According to hybrid DFT (HSE06), the Al<sub>Zr</sub>–V<sub>O</sub> center in monoclinic zirconia (charge 0, spin 1/2, on the O site with 3 Zr at a mean 2.09 Å, about C1 symmetry, nucleus: Zr with 6 O at 2.04 to 2.26 Å, with the most spin) (remark: hardly checked against measurements for such a metal; much of the isotropic part may be the PAW potential's error; the isotropic part is numerically unsure by about 3 MHz; the orbital term is left out, and may be large; the isotropic part lacks core polarization) has a zirconium-91 principal hyperfine coupling (smallest in magnitude) of -71.1 MHz, a zirconium-91 principal hyperfine coupling (intermediate in magnitude) of -84.5 MHz and an A(⁹¹Zr) principal value (largest in magnitude) of -123 MHz.